{"formula": "YGa3", "sg": "P63/mmc, hexagonal", "xc": "r²SCAN", "energy given off on taking up solid Al [eV per Al atom]": 0.00, "mass that the first step takes up as Al [%]": 0.0}
{"formula": "Sc3B4O", "sg": "R-3m, rhombohedral", "xc": "r²SCAN", "energy given off on taking up solid Mg [eV per Mg atom]": 0.00, "mass that the first step takes up as Mg [%]": 0.0}
{"formula": "Zr6Re6AlSi5", "sg": "P-6", "xc": "r²SCAN", "net magnetic moment [μB/atom]": 0.0}
{"formula": "Fm-3m LiBr(100) on P21/m ZrSe3(001)", "xc": "r2SCAN+rVV10 with HSE06 band edges", "valence offset (film less substrate) [eV]": -1.26, "conduction offset (film less substrate) [eV]": 3.93}
{"formula": "Tl7Ca2Cd12Te9F17", "sg": "P-4m2, tetragonal", "xc": "r2SCAN+rVV10", "net magnetic moment [μB/atom]": 0.0}
{"formula": "Ba3SiO5(110) on TiO2(101) (I41/amd)", "xc": "r2SCAN+rVV10 with HSE06 band edges", "valence offset (film less substrate) [eV]": 0.888, "conduction offset (film less substrate) [eV]": 2.23}
{"formula": "Cd5OS4", "sg": "P-4m2", "xc": "r2SCAN+rVV10", "formation energy [eV/atom]": -0.9}
{"formula": "cubic ZrO2(111) on B6As(0001)", "xc": "r2SCAN+rVV10 with HSE06 band edges", "valence offset (film less substrate) [eV]": -2.36, "conduction offset (film less substrate) [eV]": -0.758}
{"formula": "yttrium scandate", "sg": "R3c, rhombohedral", "xc": "DD-RSH-CAM with spin-orbit coupling", "computed excess of the least direct gap over the band gap by DD-RSH-CAM [eV]": 0.00}
{"formula": "Ca0.5Pb0.5TiO3/NaSbO3 heterostructure on LaAlO3(001)", "xc": "a dielectric-dependent hybrid with spin–orbit coupling", "remark": "this method failed a lab check: barrier for electrons", "electron barrier from the first layer into the second [eV]": -0.655}
{"formula": "SrCl2(111) on TiS2(0001)", "xc": "r2SCAN+rVV10 with HSE06 band edges", "valence offset (film less substrate) [eV]": -1.50, "conduction offset (film less substrate) [eV]": 4.54}
{"formula": "Ba3SnO(110) on a ZrB2(0001) substrate, fit 3", "xc": "r2SCAN+rVV10", "work of separation [J/m²]": 1.99, "shortest distance across [Å]": 2.91, "contact potential [eV]": -4.45}
{"formula": "SrZnO2", "sg": "Pnma", "case": "partner: Pt(111)", "xc": "r²SCAN", "work of adhesion to Pt(111) by r2SCAN [J/m²]": 0.81}
{"formula": "LiOH(001) on AlInN2(100) [wurtzite (11-20)]", "xc": "r2SCAN+rVV10 with HSE06 band edges", "valence offset (film less substrate) [eV]": -3.05, "conduction offset (film less substrate) [eV]": 0.620}
{"formula": "tetragonal HfO2(001) on SrHfO3(101)", "xc": "r2SCAN+rVV10 with HSE06 band edges", "valence offset (film less substrate) [eV]": -1.13, "conduction offset (film less substrate) [eV]": -0.563}
{"formula": "NaTa0.5Sb0.5O3/PbTiO3 heterostructure on CaTiO3(001)", "xc": "a dielectric-dependent hybrid with spin–orbit coupling", "remark": "this method failed a lab check: barrier for electrons", "electron barrier from the first layer into the second [eV]": -1.22}
{"formula": "V(110) on Y2SiO5(−111)", "xc": "r2SCAN+rVV10", "spacing [Å]": 1.18}
{"formula": "V contact to ZnS(110)", "xc": "r2SCAN with HSE06 band edges", "remark": "this method failed a lab check: a barrier's change between two contacts on one III–V crystal; this method failed a lab check: a barrier's change between two nitrides or other such compounds on Si or Ge", "electron barrier [eV]": 0.887, "hole barrier [eV]": 2.47}
{"formula": "zinc oxide", "xc": "HSE06", "computed band gap [eV]": 2.5, "experiment": "band gap = 3.2 eV (bulk)"}
{"formula": "amorphous SiO2/HfO2 with an oxide layer of 50% Cs and 50% Zr", "xc": "r²SCAN", "remark": "a learned potential made the glass", "threshold shift [V]": -1.26, "added thickness [Å]": 3.27, "energy per cation from its crystalline oxide [eV]": -0.776}
{"formula": "P63/mmc Ti(0001) on F-43m CuI(111)B, fit 3", "xc": "r2SCAN+rVV10", "remark": "this method failed a lab check: work of separation", "work of separation [J/m²]": 2.45}
{"formula": "Pt on In2AsP(001)", "xc": "r2SCAN with HSE06 band edges", "remark": "this method failed a lab check: a barrier's change between two contacts on one III–V crystal; this method failed a lab check: a barrier's change between two nitrides or other such compounds on Si or Ge", "electron barrier [eV]": -0.0146, "hole barrier [eV]": 0.765}
{"formula": "NaCl(100) on MgH2(100)", "xc": "r2SCAN+rVV10 with HSE06 band edges", "valence offset (film less substrate) [eV]": -1.25, "conduction offset (film less substrate) [eV]": 0.557}
{"formula": "TiRu(100) on AlN(10-10), fit 2", "xc": "r2SCAN+rVV10 with HSE06 band edges", "remark": "this method failed a lab check: a barrier's change between two metals on one substrate", "electron barrier [eV]": 3.15, "hole barrier [eV]": 2.49}